PBEsol run on (010)-oriented lithium platinate surface (No. 12), d_slab = 9.0 Å finished: specific surface energy = 2.8 J/m2
mBEEF run on K2ScBiTe4 (No. 10), Sn-on-Bi substitution, 1 in every 4 substituted (remark: doubtful) finished: net spin magnetisation per cell = 0.995 μ_B